First-principles data

Q: What does HSE06 give for Ga substituting for Si near the Si₃N₄/Al₀.₂₅Ga₀.₇₅N interfaces on both polar faces (2.8 Å into the amorphous Si3N4 from interface 2, the N face, (000-1), of Al0.25Ga0.75N against Si3N4, at a site bonded to 4 N) (remark: one site in one model; involves a charge at which the stack's own anions bond to each other; not converged with the cell's size; this method missed its lab check; includes rebonding)?
A: The mass-weighted displacement ΔQ between the charge states (+1/-1) is 6.6 amu^½ Å.

Task: estimate the r²SCAN result for a titanium substitutional on silicon paired with interstitial hydrogen in 4H-silicon carbide (cubic-like Si lattice site (k), N↑ − N↓ = 1 at charge 0 and 0 at charge -1 (moments in μB), local-minimum but not lowest-energy structure at charge 0) (remark: one charge is never the lowest (negative U)).
Answer: mass-weighted displacement ΔQ between the charge states (0/-1) 0.96 amu^½ Å and largest displacement of an atom between the charge states (0/-1) 0.10 Å

Q: What does r²SCAN give for interstitial hydrogen in magnesium oxide (Fm3̄m) (N↑ − N↓ equivalent to 0 μB at q = +1 and 1 μB at q = 0) (remark: one charge is never the lowest (negative U))?
A: The mass-weighted displacement ΔQ between the charge states (+1/0) is 2.29 amu^½ Å and the largest displacement of an atom between the charge states (+1/0) is 0.86 Å.

Task: estimate the HSE06 result for interstitial nitrogen in baddeleyite (zirconia) (N↑ − N↓ equivalent to 0 μB at q = +3 and 1 μB at q = +2).
Answer: mass-weighted displacement ΔQ between the charge states (+3/+2) 2.08 amu^½ Å and largest displacement of an atom between the charge states (+3/+2) 0.14 Å

Q: What does DD-r²SCAN give for a calcium substitutional on gallium paired with a missing gallium atom in beta-gallium oxide (C2/m) (4-fold O-coordinated Ga site (mean distance 1.84 Å) and 6-fold O-coordinated Ga site (mean distance 2.00 Å), total magnetic moment 2 μB for q = 0 and 1 μB for q = -1) (remark: the same atoms are lower as another defect)?
A: The mass-weighted displacement ΔQ between the charge states (0/-1) is 2.77 amu^½ Å and the largest displacement of an atom between the charge states (0/-1) is 0.19 Å.

Task: estimate the HSE06 result for interstitial oxygen near the interfaces of a HfO₂/SiO₂ bilayer dielectric on Si(110) (1.1 Å into the amorphous HfO2 from interface 3, the second interface of SiO2 with HfO2, bonded to 3 Hf + 1 O at charge 0, bonded to 2 Hf at charge -2) (remark: one site in one model; one charge is only metastable; its depth differs with its charge; this method missed its lab check; includes rebonding).
Answer: mass-weighted displacement ΔQ between the charge states (0/-2) 16.6 amu^½ Å

Task: estimate the r²SCAN result for a bismuth substitutional on yttrium in bixbyite yttrium oxide (Y site with O coordination number 6 and average bond distance 2.28 Å, supercell moment 0 μB for charge -2, 1 μB for charge -3, metastable atomic arrangement for charge -3) (remark: one charge is never the lowest (negative U); one charge would lose its carrier to a band).
Answer: mass-weighted displacement ΔQ between the charge states (-2/-3) 5.05 amu^½ Å and largest displacement of an atom between the charge states (-2/-3) 0.41 Å

Task: estimate the DD-r²SCAN result for a vacancy of O next to a vacancy of O in monoclinic HfO2 (P21/c) (on the O site with 4 Hf neighbours at a mean 2.20 Å and the O site with 3 Hf neighbours at a mean 2.08 Å, net spin 0 μB at charge +2 and 1 μB at charge +1, in a metastable form at charge +2) (remark: the pair isn't bound at some charges).
Answer: mass-weighted displacement ΔQ between the charge states (+2/+1) 3.00 amu^½ Å and largest displacement of an atom between the charge states (+2/+1) 0.12 Å

Q: What does HSE06 give for a technetium substitutional on silicon in α-quartz silica (spin state with total moment 3 μB for defect charge -2 and 4 μB for defect charge -3, metastable form of the defect at charge -2) (remark: an unsure charge correction)?
A: The mass-weighted displacement ΔQ between the charge states (-2/-3) is 3.99 amu^½ Å and the largest displacement of an atom between the charge states (-2/-3) is 0.38 Å.

Task: estimate the HISS result for a silicon-on-nitrogen antisite defect paired with interstitial hydrogen in β-silicon nitride (P6₃/m) (N site with Si coordination number 3 and average bond distance 1.73 Å, supercell moment 0 μB for charge +2, 1 μB for charge +1, metastable atomic arrangement for charge +1) (remark: one charge is never the lowest (negative U); the pair isn't bound at some charges).
Answer: mass-weighted displacement ΔQ between the charge states (+2/+1) 2.29 amu^½ Å and largest displacement of an atom between the charge states (+2/+1) 0.34 Å

Task: estimate the r²SCAN result for Cd on C's site in C (Fd-3m) (net spin 3 μB at charge +1 and 2 μB at charge 0).
Answer: mass-weighted displacement ΔQ between the charge states (+1/0) 0.61 amu^½ Å and largest displacement of an atom between the charge states (+1/0) 0.04 Å

Q: What does r²SCAN give for a vanadium substitutional on aluminum in w-aluminum nitride (N↑ − N↓ equivalent to 0 μB at q = +2 and 1 μB at q = +1)?
A: The mass-weighted displacement ΔQ between the charge states (+2/+1) is 0.83 amu^½ Å and the largest displacement of an atom between the charge states (+2/+1) is 0.07 Å.